We ran HSE on rhombohedral VAlO3 (space group R3c) and found that its calculated minimum direct band gap is 2.98 eV.

We ran r²SCAN on the (0 0 1) surface of monoclinic In5Rh2Sc4 (space group P2/m) and found that its surface energy per unit area is 1.04 J m⁻².